InGa3P3Sb (P3m1), (11-20) facet, thickness t = 6.0 Å | HSE | ionization energy 5.5 eV